At the r2SCAN meta-GGA level, Cl_Sc at the Σ5 (310)[001] STGB in L1₂ Al3Sc (substitutional at a Sc site 1.7 Å from the GB plane, one solute per 1.06 nm²) (remark: not checked against measurements) shows an energy change on moving the solute from a substitutional site in bulk Al3Sc to the segregation site of -1.31 eV.